Calculated properties

According to DFT-r2SCAN, the (20-21) surface plane of CaZn$_{2}$As$_{2}$ (space group P-3m1, trigonal) has a surface energy γ of 0.65 J/m^2.
At the r2SCAN+rVV10 level, the (01-12) surface plane of NaSn$_{4}$Se$_{8}$ (space group P-3m1, trigonal) shows a surface energy γ of 0.31 J/m^2.
At the r2SCAN+rVV10 level, the (331) surface plane of ZnBe$_{3}$Te$_{4}$ (space group P-43m, cubic) shows a surface energy γ of 0.67 J/m^2.
At the DFT-r2SCAN level, the (01-12) surface plane of MgCN$_{2}$ (space group R-3m, rhombohedral) shows a surface energy γ of 0.55 J/m^2.
According to r2SCAN+rVV10, the (010) surface of Ba2SrO3 (space group Immm) has a surface energy γ of 0.59 J/m^2.
At the DFT-r2SCAN level, the (311) surface plane of NaCl-type PbTe shows a surface energy γ of 0.30 J/m^2.
At the DFT-r2SCAN level, the (10-1) surface of Sc6O5 (space group C2/m) shows a surface energy γ of 1.06 J/m^2.
According to DFT-r2SCAN, the (001) surface of Rb2Sb4S7 (space group P21/c) has a surface energy γ of 0.16 J/m^2.
According to DFT-r2SCAN, the (101) surface plane of ZrTiCo (space group Pnma, orthorhombic) (NM calculation) has a surface energy γ of 2.06 J/m^2.
According to r2SCAN+rVV10, the (0001) surface plane of hexagonal GaTe (space group P6$_{3}$/mmc, hexagonal) has a surface energy γ of 0.12 J/m^2.
At the DFT-r2SCAN level, the (100) surface of TbMoO₄F (space group #14) shows a surface energy γ of 0.58 J/m^2.
At the DFT-r2SCAN level, the (310) surface plane of Gd$_{2}$Si$_{2}$O$_{7}$ (space group Pnma, orthorhombic) shows a surface energy γ of 1.22 J/m^2.
At the DFT-r2SCAN level, the (041) surface plane of BaMg$_{4}$Si$_{2}$ (space group Cmmm, orthorhombic) shows a surface energy γ of 0.66 J/m^2.
According to DFT-r2SCAN, the (110) surface of Y2HfO5 (space group Cmcm) has a surface energy γ of 0.89 J/m^2.
According to DFT-r2SCAN, the (112) surface of Fe6AlGe (space group P4/mmm) has a surface energy γ of 1.91 J/m^2.
According to r2SCAN+rVV10, the (111) surface of PdAu3 (space group I4/mmm) has a surface energy γ of 1.56 J/m^2.
According to DFT-r2SCAN, the (100) surface plane of ScGeO (space group P4/nmm, tetragonal) has a surface energy γ of 1.06 J/m^2.
At the DFT-r2SCAN level, the (0001) surface plane of Ni$_{2}$Bi$_{3}$ (space group R-3c, rhombohedral) (NM calculation) shows a surface energy γ of 0.21 J/m^2.
At the DFT-PBEsol level, the (021) surface plane of BaAg$_{3}$Al$_{5}$ (space group Cmcm, orthorhombic) shows a surface energy γ of 1.02 J/m^2.
At the DFT-r2SCAN level, the (201) surface plane of Mn$_{6}$RuRh (space group P4/mmm, tetragonal) shows a surface energy γ of 1.88 J/m^2.
According to r2SCAN+rVV10, the (100) surface plane of Tl$_{2}$BeSnTe$_{4}$ (space group I-42m, tetragonal) has a surface energy γ of 0.32 J/m^2.
At the DFT-r2SCAN level, the (001) surface plane of Sr$_{2}$FeAl$_{3}$O$_{8}$ (space group P2$_{1}$, monoclinic) shows a surface energy γ of 1.21 J/m^2.
At the DFT-r2SCAN level, the (001) surface plane of CaCu$_{2}$SiSe$_{4}$ (space group I-42m, tetragonal) (remark: may be polar) shows a surface energy γ of 0.88 J/m^2.
At the r2SCAN+U level, the (111) surface plane of BeFe$_{2}$O$_{4}$ (space group Pnma, orthorhombic) (remark: may be polar) shows a surface energy γ of 1.54 J/m^2.
According to DFT-r2SCAN, the (111) surface of Bi2WO6 (space group Aea2) has a surface energy γ of 0.67 J/m^2.
According to DFT-r2SCAN, the (011) surface plane of Sr$_{5}$Ta$_{2}$O$_{10}$ (space group P2$_{1}$, monoclinic) (remark: perhaps lowered by a distortion) has a surface energy γ of 0.99 J/m^2.
At the DFT-r2SCAN level, the (11-20) surface of HoBiS3 (space group R3c) shows a surface energy γ of 0.63 J/m^2.
At the DFT-r2SCAN level, the (113) surface of LaMg6Sn2 (space group P4/mmm) shows a surface energy γ of 0.66 J/m^2.
At the DFT-r2SCAN level, the (10-12) surface plane of CaLa$_{4}$Si$_{3}$O$_{13}$ (space group P6$_{3}$, hexagonal) shows a surface energy γ of 1.16 J/m^2.
At the r2SCAN+rVV10 level, the (101) surface plane of AuGaSe$_{2}$ (space group I-42d, tetragonal) shows a surface energy γ of 0.28 J/m^2.
At the r2SCAN+rVV10 level, the (11-20) surface plane of BiSbTeSe$_{2}$ (space group R3m, rhombohedral) shows a surface energy γ of 0.52 J/m^2.
At the DFT-PBEsol level, the (0001) surface plane of TiNb$_{2}$C$_{2}$ (space group R-3m, rhombohedral) shows a surface energy γ of 2.67 J/m^2.